DFT results

| Formula | Space group | System | Method | Remark | Room-temperature resistivity [μΩ·cm] |
|---|---|---|---|---|---|
| hexagonal Sc2AsSe | P63/mmc | at the lattice parameters of Sc2AsTe | DFT (PBEsol) | - | 35.2 |
| tetragonal HfTi3Pd2 | P4mm | - | r2SCAN meta-GGA | - | 21.8 |
| ZrIn6 | Fm-3m | - | r2SCAN meta-GGA | doubtful: two programs disagree under PBEsol | 38.1 |
| Ta2WMoP4 | P-6m2 | - | r2SCAN meta-GGA | - | 17.0 |
| Sr2LiSi | Amm2 | on the lattice of Sr2CuSi | r2SCAN meta-GGA | - | 106.6 |
| SrBaAl2 | Amm2 | - | DFT (PBEsol) | - | 103.8 |
| orthorhombic VMoN2 | Pnnm | - | DFT (PBEsol) | - | 22.6 |
| Heusler ScCu2Ga | Fm-3m | - | r2SCAN meta-GGA | - | 17.3 |